[HSE06] Na2TiO3 in C2/c, No. 15: computed energy band gap = 5.3 eV